TiSn2GeO8 (Cmm2, no. 35), fixed HfSn2GeO8 cell
functional: LDA
average electron effective mass: 0.86 m_0

HgZn5S4Se2 (Cm, no. 8)
functional: r2SCAN
average electron effective mass: 0.15 m_0

HZO (HfZrO4) (Pc, no. 7)
functional: PBEsol
remark: doubtful
average electron effective mass: 1.89 m_0

Li2TaNbO6 (R3, no. 146), uniaxial [0001] strain of +3.6%, laterally clamped
functional: LDA
average electron effective mass: 1.09 m_0

InAl3P2As2 (Pmm2), -1.6% uniaxial strain along [100]
functional: PBEsol+D3
average electron effective mass: 0.32 m_0

21R-silicon carbide (R3m, no. 160), +0.8% (10-10) biaxial strain
functional: WC
average electron effective mass: 0.46 m_0
observed: unstrained SiC (α, wurtzite, P63mc): electron mass 0.6 m_e

Sc2InGaO6 (R3, no. 146), +1.5% (0001) biaxial strain
functional: PBEsol
average electron effective mass: 0.42 m_0

Zn4Te3S (Cm, no. 8), uniaxial [010] strain of +3%, laterally clamped
functional: PBEsol
average electron effective mass: 0.11 m_0

CdSnGe2O7 (C2, no. 5)
functional: LDA
average electron effective mass: 0.24 m_0

Al3V3N8 (Pm, no. 6)
functional: r2SCAN
remark: doubtful
average electron effective mass: 3.62 m_0

La2ScLuO6 (P4/mmm, no. 123)
functional: PBE
average electron effective mass: 0.93 m_0

InAl2Sb2As (P3m1), at 6 GPa
functional: r2SCAN
average electron effective mass: 0.11 m_0

AlIn3P4 (P-43m, no. 215), fixed AlIn3As4 cell
functional: PBEsol
average electron effective mass: 0.03 m_0

WMo3S8, free-standing 2D crystal, +4.5% uniaxial strain along the shortest lattice vector, other dimensions fixed
functional: GFN1-xTB (tight binding)
average electron effective mass: 0.49 m_0

Pb2ZnSSe2 (I-4m2), on the lattice of Cd2ZnSSe2
functional: PBE
remark: doubtful: the gap is so narrow that the bands may be inverted
average electron effective mass: 0.41 m_0

CsKCl2 (Cmcm)
functional: LDA
average electron effective mass: 0.43 m_0